YScSb2 (Pmmn), (100) surface, 8.4 Å film; LDA; density of states N(E) averaged over approximately E_F ± 0.2 eV: 0.295 states/eV per atom
PbSnSe2 (P2/m, No. 10); HSE06; theoretical E_LUMO − E_HOMO: 0.045 eV
VW2CN2 (P-6m2, No. 187), neutral missing vanadium atom (Va_V), simulation box of 24 atoms; r2SCAN; density of states N(E) averaged over approximately E_F ± 0.4 eV: 0.319 states/eV per atom
CrNiP (Pnma, No. 62), (0 1 0) facet, slab thickness = 3.5 Å; r2SCAN (remark: not the ground state; doubtful); work function: 4.4 eV
Sc2Pd4ZnIn (R-3m, No. 166), substitutional Sn on the In site (Sn_In), 1/4 substitution; GAM; density of states N(E) averaged over approximately E_F ± 0.4 eV: 0.559 states/eV per atom
CrAsTe (P2_13, No. 198); PBEsol; maximum site-projected spin moment: 2.873 Bohr magnetons; Poisson's ratio (Voigt–Reuss–Hill average): 0.249; aggregate compressional wave velocity V_P: 4.816 km/s; polycrystalline transverse sound velocity: 2.783 km/s; Debye temperature (elastic): 335.7 K
AgCu2Al2 (P4/mbm, No. 127), (1 0 0) facet, slab thickness = 10.7 Å; PBEsol+D3; density of states N(E) averaged over approximately E_F ± 0.2 eV: 0.239 states/eV per atom
2H-TaS2 (P6_3/mmc, No. 194), substitutional Si on the S site (Si_S), 1/16 substitution; rVV10; density of states N(E) averaged over approximately E_F ± 0.4 eV: 0.642 states/eV per atom
TiPd4 (I4/m, No. 87), (1 1 0) facet, slab thickness = 13.1 Å; EAM (force field); surface energy: 1.8 J m⁻²
Lu2ZrO5, (001)-cut slab, ≈11-Å-thick layer, indices in the ordered crystal's lattice basis; MS1; EA: 1.2 eV
Hf3RhCu2Al3 (P31m), neutral Al-on-Cu antisite, 54-atom cell, from the pure elements; r2SCAN; formation energy: -0.4 eV
YAu2Al2 (I4/mmm, No. 139), neutral missing Al atom (v_Al), supercell size: 25 atoms, reference: pure elements; HSE06 (remark: doubtful: it includes the strain energy of another functional's geometry); formation energy: 1.8 eV
SrLaAsS (R3m), (11-20) surface, 4.3 Å film; r2SCAN; surface energy: 0.8 J m⁻²
Al5As3Sb2 (Cm, No. 8), (0 1 0) facet, slab thickness = 8.3 Å; HSEsol; ionization potential: 5.6 eV
CoPS (P21/c); r2SCAN; effective mass of electrons: 1.51 m_e
LaAu (Pnma, No. 62), (0 0 1) facet, slab thickness = 8.9 Å; r2SCAN; theoretical band gap: 0.0 eV
In3Ag5 (Amm2, No. 38); PET-OMat-S (machine-learned potential); Voigt–Reuss–Hill shear modulus: 18.63 GPa; E_Hill: 50.89 GPa; highest Γ-point phonon frequency of the simulation cell: 146.9 cm-1; mixing energy relative to Ag and In in the P63/mmc structure: -35.04 meV atom⁻¹; Poisson's ratio (Voigt–Reuss–Hill average): 0.366; aggregate compressional wave velocity V_P: 3.088 km/s
Hf2PdZnGe2 (Pmc2_1, No. 26), substitutional Au on the Zn site (Au_Zn), 1/4 substitution; SOGGA; substitutional energy: -0.4 eV
Ti3AlC (R-3m), In substituting for Al, 1 in 7; r2SCAN; cell parameter a: 5.906 angstrom; length of lattice vector c: 7.231 angstrom; ⟨d⟩ from the doped site to its 12 NNs: 3.002 angstrom; relative variation of the volume per atom: 0.627 %
Ca2Hf3ZrIr4 (C222, No. 21); LDA; V/N: 21 Å³/atom
Sn3GeSSe7 (Cm), sheet, 2 layers; PBEsol+D3(BJ) (remark: doubtful); EA: 5.3 eV
Tl2ZnSiTe4 (I-42m); HSE06; enthalpy of formation: -0.4 eV atom⁻¹
Hf3Zn3N (Fd-3m, No. 227); PET-OMAD-S (machine-learned potential); enthalpy of formation: -0.8 eV atom⁻¹
Pd2AsSe (P2_1/c, No. 14), (0 0 1) facet, slab thickness = 11.4 Å; PBEsol; density of states N(E) averaged over approximately E_F ± 0.2 eV: 0.488 states/eV per atom